Simulation summary

We ran r2SCAN meta-GGA on a neutral iron monovacancy (V_{Fe}) in ScFe2CP (No. 63) (30-site supercell, all Δμ = 0 relative to the elemental phases) and found that its defect formation enthalpy ΔH_f is 1.86 eV.
We ran SCAN on a neutral gallium-on-indium antisite (Ga_{In}) (site 5 of 5) in In5Ga2As7 (No. 1) (28-site supercell, all Δμ = 0 relative to the elemental phases) (remark: doubtful: it includes the strain energy of another functional's geometry) and found that its defect formation enthalpy ΔH_f is -0.01 eV.
We ran r²SCAN+rVV10 on a neutral iron monovacancy (V_{Fe}) in CaFeOSe (No. 62) (32-site supercell, all Δμ = 0 relative to the elemental phases) (remark: doubtful: it includes the strain energy of another functional's geometry) and found that its defect formation enthalpy ΔH_f is 1.03 eV.
When a neutral iron-on-scandium antisite (Fe_{Sc}) in Sc2Fe3Ir (No. 166) (24-site supercell, all Δμ = 0 relative to the elemental phases) is calculated with HSE06 hybrid DFT (remark: doubtful: it includes the strain energy of another functional's geometry), the defect formation enthalpy ΔH_f is 1.00 eV.
When a neutral mercury monovacancy (V_{Hg}) (site 2 of 2) in Cd3Hg2ZnS6 (No. 156) (48-site supercell, all Δμ = 0 relative to the elemental phases) is calculated with r²SCAN-L (remark: doubtful: it includes the strain energy of another functional's geometry), the defect formation enthalpy ΔH_f is 2.15 eV.
When a neutral lanthanum monovacancy (V_{La}) (site 1 of 3) in La7Ir3 (No. 186) (40-atom cell, Ir-rich growth conditions) is calculated with PET-OMAD-S (machine-learned potential), the defect formation enthalpy ΔH_f is 1.10 eV.
When a neutral Se vacancy (next to 3 Mo) in NbMo3S4Se4 (P-6m2) (36-atom cell, from the pure elements) is calculated with HSE06+D3(BJ) (remark: doubtful: it includes the strain energy of another functional's geometry), the defect formation enthalpy ΔH_f is 3.77 eV.
When a neutral silicon-on-germanium antisite (Si_{Ge}) (site 5 of 6) in Ge6Si5C (No. 6) (72-site supercell, all Δμ = 0 relative to the elemental phases) is calculated with DFT (PBEsol), the defect formation enthalpy ΔH_f is -0.07 eV.
When a neutral palladium monovacancy (V_{Pd}) (site 3 of 4) in Pd9Cu2Bi (No. 123) (24-site supercell, all Δμ = 0 relative to the elemental phases) is calculated with DFT (PBEsol), the defect formation enthalpy ΔH_f is 1.33 eV.
We ran DFT (PBEsol) on a neutral palladium monovacancy (V_{Pd}) in SrScPd2Al (No. 119) (25-site supercell, all Δμ = 0 relative to the elemental phases) and found that its defect formation enthalpy ΔH_f is 2.21 eV.
We ran r²SCAN+D3(BJ)-ATM on a neutral Ti vacancy in Hf2TiZrO8 (I-4) (48-atom cell, from the pure elements) (remark: doubtful: it includes the strain energy of another functional's geometry) and found that its defect formation enthalpy ΔH_f is 15.73 eV.
When a neutral indium self-interstitial (In_{i}) in ordered In0.5Ga1.5Se2Te (No. 8) (30-site supercell, all Δμ = 0 relative to the elemental phases) is calculated with r²SCAN+D4, the defect formation enthalpy ΔH_f is 1.81 eV.
When a neutral silicon monovacancy (V_{Si}) (next to 1 C) in GeSi6C (No. 38) (64-site supercell, all Δμ = 0 relative to the elemental phases) is calculated with PET-OMat-S (machine-learned potential), the defect formation enthalpy ΔH_f is 1.86 eV.
When a neutral phosphorus self-interstitial (P_{i}) in Ga7P2AsSb4 (No. 160) (42-site supercell, all Δμ = 0 relative to the elemental phases) is calculated with r²SCAN+SOC (remark: doubtful: it includes the strain energy of another functional's geometry), the defect formation enthalpy ΔH_f is 2.03 eV.
We ran MACE-MPA-0 (machine-learned potential) on a neutral calcium monovacancy (V_{Ca}) in Ca4Sb2S (No. 122) (28-site supercell, all Δμ = 0 relative to the elemental phases) and found that its defect formation enthalpy ΔH_f is 2.04 eV.
When neutral nitrogen at an interstitial site (N_{i}) in CaPtAuAl2 (No. 129) (30-site supercell, all Δμ = 0 relative to the elemental phases) is calculated with PET-OMAD-S (machine-learned potential), the defect formation enthalpy ΔH_f is 0.12 eV.
We ran DFT-LDA on a neutral aluminum monovacancy (V_{Al}) in ordered YSc0.5Al0.5N2 (No. 82) (40-site supercell, all Δμ = 0 relative to the elemental phases) (remark: doubtful: it includes the strain energy of another functional's geometry) and found that its defect formation enthalpy ΔH_f is 9.15 eV.
When a neutral chlorine-on-germanium antisite (Cl_{Ge}) in MnGeCl4 (No. 12) (36-site supercell, all Δμ = 0 relative to the elemental phases) is calculated with SevenNet-0 (machine-learned potential) (remark: doubtful: it includes the strain energy of another functional's geometry), the defect formation enthalpy ΔH_f is 2.02 eV.
When a neutral oxygen monovacancy (V_{O}) (site 3 of 4) in ordered Mg2Sn0.5Si0.5O4 (No. 156) (42-site supercell, all Δμ = 0 relative to the elemental phases) is calculated with MACE-MPA-0 (machine-learned potential), the defect formation enthalpy ΔH_f is 6.65 eV.
We ran HSE06 hybrid DFT on a neutral arsenic-on-aluminum antisite (As_{Al}) (next to 2 As and 2 P) in ordered In0.25Al0.75P0.5As0.5 (No. 115) (32-site supercell, all Δμ = 0 relative to the elemental phases) (remark: doubtful: it includes the strain energy of another functional's geometry) and found that its defect formation enthalpy ΔH_f is 2.91 eV.
We ran r2SCAN meta-GGA on neutral boron at an interstitial site (B_{i}) in ordered LaZn2Sn0.5Ge1.5 (No. 115) (30-site supercell, all Δμ = 0 relative to the elemental phases) and found that its defect formation enthalpy ΔH_f is 1.55 eV.
We ran DFT (PBEsol) on a neutral Zr-on-In antisite in ZrIn2Ga (I4/mmm) (36-atom cell, from the pure elements) and found that its defect formation enthalpy ΔH_f is 0.77 eV.
When a neutral lead-on-sulfur antisite (Pb_{S}) in ordered PbS0.5Te0.5 (No. 166) (32-site supercell, all Δμ = 0 relative to the elemental phases) is calculated with MS-B86bl (remark: doubtful: it includes the strain energy of another functional's geometry), the defect formation enthalpy ΔH_f is 2.58 eV.
We ran SevenNet-0 (machine-learned potential) on a neutral oxygen monovacancy (V_{O}) (site 2 of 3) in La3InO3 (No. 12) (28-site supercell, all Δμ = 0 relative to the elemental phases) and found that its defect formation enthalpy ΔH_f is 5.98 eV.